Computed values

third transition state in the aqueous cleavage of the Sn-O bond of Sn(OH)3-OSi(OH)3 (a cluster model of a silicate of Sn) by HF with H3O⁺, 3 further explicit waters, etchant at 1 mol/L, its parts already together, a path on which the metal first binds the new group; at this point: Sn-O breaks by B3LYP-D4/C-PCM -> internuclear distance of the scissile Sn–O bond to the leaving group 3.248 Å, imag. freq. (abs. value) 59 1/cm
hydrogenated amorphous silicon nitride (SiN:H) with 20% H (modelled as Si44N62H26), one H2 molecule, at one cell's bottleneck, in a ring of 8 Si and 8 N atoms, centred 1.86 Å from the nearest atom of the undisturbed glass, closest contact H to N 1.91 Å by PBE0-D3(BJ) on r²SCAN+rVV10 geometries (remark: not checked against measurements; the glass is a bond-switching model) -> gas permeation barrier, taken as the maximum insertion energy along the easiest path through the glass with respect to the free gas 0.79 eV, energy barrier for diffusion along the easiest path through the glass (highest point minus lowest-energy site) 0.84 eV
aminated m-HfO2(001) with 3.8 bridging NH2/nm² and 3.8 bridging OH/nm², reaction NH2* + aniline → NHPh* + NH3, surface cell area 1.06 nm², p = 10 Pa by transition-state theory on ωB97M-V//r²SCAN+rVV10 (remark: r2SCAN+rVV10 missed its lab check on sticking probabilities; the slab has a lower form) -> activation energy for reaction out of the adsorbed state from the Arrhenius equation at 250 °C 0.95 eV, log10[k(250 °C)/s⁻¹] for the adsorbed precursor state reacting 3.8, log10 of the backward rate constant (s⁻¹) at 250 °C 11.8, log10 of the probability of reaction per gas-surface collision at 250 °C -4.5
Ru(0001) with adsorbed cyclo-C(CH2CH3)CH2CH2CH2CH2CH by rev-vdW-DF2 -> ΔZPE_ads -0.12 eV, net adsorbate charge (Bader partitioning of the electron density) -0.18 e, adsorption-induced work function change at a coverage of one adsorbate per 1.02 nm² -1.38 eV, highest harmonic vibrational frequency of the adsorbate 3013 1/cm
Cu2O(100) with 5.6 bridging OH per nm² (a model of copper's native oxide), reaction Ru(C6H6)(chd) → Ru(C6H6)* + chd (Ru(C6H6)(chd) = (benzene)(1,3-cyclohexadiene)ruthenium), 1.43 nm² cell, gas at 10 Pa by transition-state theory on HSE06-D3(BJ)//r²SCAN+rVV10 (remark: r2SCAN+rVV10 missed its lab check on sticking probabilities; a lower path may exist; from a constrained structure, not a true saddle; with estimated vibrations) -> log10[k(250 °C)/s⁻¹] for the adsorbed precursor state reacting -15.0
silicon, substitutional vanadium dopant, defect charge -1, spin moment 2 μ_B, concentration 1·10²⁰ cm⁻³, neglecting scattering by free electrons and holes by r²SCAN + T-matrix and Boltzmann transport (remark: this method missed its lab check on dopants that give free carriers; leaves out scattering by the defect's spin or reorientation) -> average phonon-defect scattering rate at 1 THz due to force-constant changes only 0.17 ns⁻¹, average phonon-defect scattering rate at 1.5 THz due to force-constant changes only 0.93 ns⁻¹, average phonon-defect scattering rate at 2 THz due to force-constant changes only 3.4 ns⁻¹, average phonon-defect scattering rate at 3 THz due to force-constant changes only 43 ns⁻¹, average phonon-defect scattering rate at 4 THz due to force-constant changes only 210 ns⁻¹, average phonon-defect scattering rate at 6 THz due to force-constant changes only 100 ns⁻¹
(132) twin boundary in TiSi2 with the C54 structure, axis convention a < b < c by r²SCAN + Landauer transport (remark: this method missed its lab check on pure metals' clean boundaries; may not be converged) -> specific resistance 2.17 fΩ m², mean electron reflection probability 57.6 %, specific Landauer conductance (per unit area) 0.2657 ×10¹⁵ S/m²
2×1-reconstructed clean Si(001), reaction SnH4(g) → SnH3* + H* (dissociative adsorption) at neighbouring atoms of two dimers in one row (bare Ge and bare Ge), surface supercell of 2.36 nm² by transition-state theory on rev-vdW-DF2//r²SCAN+rVV10 (remark: r2SCAN+rVV10 missed its lab check on barriers; a barrierless path may exist; a state with two lone dangling bonds may have a lower, spin-polarized form) -> log10 k (s⁻¹) for barrier crossing from the adsorbed state, 800 °C 11.0, log10 k (s⁻¹) for barrier crossing from the adsorbed state, 1000 °C 11.1
SiCl4 on an AlN(0001) slab with NH2 on three out of four top Al atoms and NH3 on the others, undissociated, 1.00 molecules/nm² by RPA+rSE@PBEsol//r²SCAN+rVV10 (remark: not checked against measurements; the slab has an unscreened polarization field; at best metastable, as a reacted form is lower in r2SCAN+rVV10) -> electronic adsorption energy ΔE_ads, exothermic negative -0.35 eV
amorphous In-Ga-Zn-O (In:Ga:Zn = 10:1:1), O atom (neighbours Ga at 1.88 Å (which has 4 O), In at 2.14 Å (6 O), In at 2.22 Å (5 O), In at 2.24 Å (6 O)), sample 1, generated by quenching, no defect introduced, smeared by 1 eV, energy axis anchored to the peak position measured for ZnO by LAK with a full core hole on r²SCAN geometries (remark: not checked against measurements; a learned potential made the glass) -> absolute height of the 1st of 2 peaks in the oxygen K-edge absorption spectrum 1.17 Mb, absolute height of the 2nd of 2 peaks in the oxygen K-edge absorption spectrum 0.80 Mb
the reaction IrF6(g) + 3/2 N2H4(g) → Ir(s) + 3/2 N2(g) + 6 HF(g) by optB88-vdW//rev-vdW-DF2 (remark: this method missed its lab check, putting depositions too far uphill) -> ΔE_el for the reaction -6.10 eV, reaction Gibbs energy at 200 °C with all gaseous species at partial pressures of 1 bar -9.81 eV, reaction Gibbs energy at 300 °C with all gaseous species at partial pressures of 1 bar -10.50 eV, reaction Gibbs energy at 400 °C with all gaseous species at partial pressures of 1 bar -11.21 eV
the reaction Rh(acac)(cod)(g) + 53/2 O3(g) → Rh(s) + 13 CO2(g) + 7 H2(g) + 53/2 O2(g) + 5/2 H2O(g), acac: acetylacetonate, cod: 1,5-cyclooctadiene by CCSD(T) with measured sublimation enthalpies -> Δ_rH(298 K) -95.96 eV